First-principles data

At the rev-vdW-DF2 level, CH3CHC(a) → CH2CHC(a) + H(a) on the Al-terminated (10-11) face of Ni2Al3 (remark: this method missed its lab check) shows an E_TS − E_IS, with the adsorbed reactant as initial state of 1.08 eV. At the HSEsol level, Hf on Ga's site next to Mg on Ga's site in β-Ga2O3 [C2/m] (in its lowest form at each charge) (remark: not checked against measurements) shows a relaxation volume in charge state +1 with the Fermi level at the valence band maximum of 11.5 Å3 and a relaxation volume for q = +1, E_F at the CBM of 18.6 Å3. At the GGA-PBEsol level, S diffusion along the coincidence interface of Ir(111) with Al-terminated α-Al2O3(0001) (matched at 3:1 surface cells, rotated by 30°, Al2O3 strained by -1.1% and -1.1%) (remark: the same calculation in r2SCAN missed its lab check; an idealized interface; the cell's two interfaces act on each other across the thin layer) shows a S–V pair migration energy along [-101] (Ir sites) of 2.14 eV, a S–V pair migration energy along [1-21] (Ir sites) of 2.14 eV, a S interstitial/interstitialcy migration energy, [-101] direction of 1.26 eV and a S interstitial/interstitialcy migration energy, [1-21] direction of 1.26 eV. According to LAK on r2SCAN geometries, a Ga atom (bonded to 4 O; 2.34 Å from the defect) at interstitial H (charge -1; as a hydroxyl; nearest metals Ga at 2.3 Å, Ga at 2.4 Å, Ga at 2.6 Å, Zn at 2.7 Å and Ga at 3.1 Å) in amorphous Ga-Zn oxide (Ga:Zn = 5:1) (remark: such values missed their lab check; a learned potential made the glass; metals trap two of the electrons) has a C_Q (e²qQ/h) of ⁷¹Ga of 17.0 MHz. At the TASK on r2SCAN geometries level, 4H-SiC:Cd (P63mc, [Cd] = 1.3×10²¹ cm⁻³, 2.78% of Si sites) (periodic neutral impurity centers of 3m symmetry, hexagonal site with a first shell of 4 C, pristine r2SCAN lattice vectors, non-SOC calculation) (remark: not checked against measurements; another form is close in energy, and other methods may prefer it; the valence band edge is ill-defined) shows a calculated average majority-spin in-gap impurity band energy relative to the VBM of 0.19 eV, a calculated offset from the valence band maximum to the bottom of the majority-spin in-gap dopant band of -0.04 eV, a calculated E_top − E_VBM of the majority-spin in-gap impurity band of 0.36 eV, an electron occupancy of the in-gap impurity band in the majority-spin channel of 99 %, a Cd contribution to the majority-spin impurity band in the band gap of 15 % and a percentage of the dopant-induced majority-spin band in the gap residing on the atoms next to cadmium of 37 %. According to LAK on r2SCAN geometries, an O atom (bonded to 2 In and 2 Ga; 3.92 Å from the defect) at interstitial H (charge -1; as a hydroxyl; nearest metals Ga at 2.4 Å, Ga at 2.5 Å, In at 2.6 Å, In at 2.9 Å and Ga at 3.3 Å) in amorphous multicomponent oxide with In, Ga and Zn cations in a mole ratio of 3:2:1 (remark: such values missed their lab check; a learned potential made the glass; metals trap two of the electrons, and in HSE06 such forms are almost never as stable as charge +1) has a ¹⁷O quadrupole coupling constant (C_Q) of 2.50 MHz. According to r2SCAN+rVV10, the reaction O-SiHCl2* + N2O → O-SiCl2(OH)* + N2 (oxidant's insertion; following O-H* + SiHCl3 → O-SiHCl2* + HCl; the grafted Si is bonded to one O of the surface) on α-cristobalite SiO2(101) surface with 4.9 single silanol groups/nm² (simulation cell of area 1.63 nm²) has a net Hirshfeld charge on the reacting H centre at the saddle point of -0.03 e, a net Hirshfeld charge on the reacting N centre at the saddle point of 0.18 e, a net Hirshfeld charge on the reacting O centre at the saddle point of -0.11 e, a post-reaction HOMO level of the slab relative to E_vac (any gaseous by-product removed) of -7.65 eV and an E_LUMO of the reacted slab vs. vacuum (any gas-phase product removed) of -1.19 eV. At the r²SCAN level, a regular O atom near the interface of SiO2 on Si0.75Ge0.25(001) strained to Si (0.2 Å into the Si0.75Ge0.25 from interface 2, total charge +1, reaction: H in a bond of the channel → H on the interface's O) (remark: one path at one site in one model; not checked against measurements) shows a reaction energy, ΔE of 0.09 eV. At the ωB97M-V//ωB97X-D3(BJ) level, the gas-phase ligand exchange ZrH2F2 + SiH4 → ZrH3F + SiH3F (remark: not checked against measurements; the saddle lies below the separated products) shows an enthalpy barrier at 298 K with respect to the free reactants on the singlet potential energy surface of 98.2 kJ/mol. At the rev-vdW-DF2 level, AbC AcB-stacked antiparallel bilayer ZnI2 of CdI2 type (stacking sequence read from the bottom up, capital letters denote anions) (remark: not checked against measurements) shows a potential step (top vacuum minus bottom vacuum) of 8.8 mV, a frequency of the shearing vibration between rigid layers of 12.4 cm-1, a rigid-layer compressional mode frequency of 24.0 cm-1 and a change in average atomic-site electrostatic potential from the bottom layer to the top layer of 9.2 mV. According to r²SCAN, a complex of H in an interstitial position and a Ti-for-Hf substitution in monoclinic hafnium dioxide [P21/c] (net spin moment: 1 μB for charge 0, 0 μB for charge -1, metastable defect configuration for charge 0) (remark: one charge is never the lowest (negative U); this method missed its lab check) has an acceptor ionization energy (0/-) of 3.19 eV and a (0/-) defect level below the bottom of the conduction band of 1.39 eV. At the HSE level, a complex of a Si-on-Hf antisite and a N-for-O substitution in zircon-type hafnium orthosilicate (ground-state structure at each charge state q) (remark: the supercell may bias an open shell's anisotropy; it may have changed its form; a charge isn't stable at this strain; not checked against measurements) shows a defect level E(+1/0) − E_v, hydrostatic strain with ΔV/V₀ = +1.5% of 2.461 eV and a (+1/0) charge transition level above the VBM at +2% biaxial strain in the (001) plane of 2.565 eV. At the r2SCAN+rVV10 level, the etch step COF2(g) → COF (on 1 Ga and 1 O) + F (on 2 Zn), with the surface's O-Ga and In-O formed (COF2 breaking its C-F bond) on pristine amorphous InGaZnO4 (in-plane cell area of 1.16 nm²) (remark: one patch of a glass that a learned potential made; the saddle covers only a later part of the step; so low a frequency is only rough) shows a ν_imag(TS) (lower bound) of 62 cm-1. According to DD-RSH-CAM, interstitial K in Ge4SeS3 [P-1] (an ordered alloy) (remark: the guest may have taken a host atom's site; this charge state isn't settled) has a d_min(K–S), q = +1 of 2.97 Å, a d_min(K–S), q = 0 of 2.99 Å and a d_min(K–S), q = -1 of 3.00 Å. According to r2SCAN+rVV10 on rev-vdW-DF2 geometries, an ordered monolayer of the alkyne C8H6 (R-C≡CH → RCC* + ½ H2, R = phenyl) on adsorbate-free Rh(111) surface (3.22 × 10¹⁴ molecules/cm², 1 per cell) (remark: this kind of calculation missed its lab check; such changes were mostly too negative) has a ΔWF upon coating of -1.32 eV. At the r2SCAN+rVV10 level, the reaction Ge-Se + NH3 → Ge-NH2 + H-Se of one molecule with one Ge-Se bond in GeSe (amorphous) (at one 2.43 Å bond picked for a low transition state, with the attacked Ge bonded to 2 Se and 2 Ge, and the leaving Se to 2 Ge at an angle of 94° to the bond, in the product) (remark: a learned potential made the glass; other bonds change too) shows an internuclear distance r between the attacked germanium and the leaving selenium of 3.94 Å, an internuclear distance r between the attacked germanium and the nitrogen of the attacking molecule of 1.98 Å, a N(molecule)–H(transferred) distance of 2.77 Å and a Se···H distance (leaving atom to transferred atom) of 1.48 Å.